Simulation summary

Formula; System; Functional; Remark; Stable charge with the Fermi level at the VBM of In0.5Ga0.5As [e]; Stable charge with the Fermi level at the CBM of In0.5Ga0.5As [e]
Ga_As substitutional defect near the Al2O3/In0.5Ga0.5As(110) interface; 5.1 Å from interface 1 toward the In0.5Ga0.5As bulk, top (110) In0.5Ga0.5As/Al2O3 boundary, bonds to 2 Ga + 2 In; TASK; "one site in one model; shallow levels aren't counted"; 0.00; -2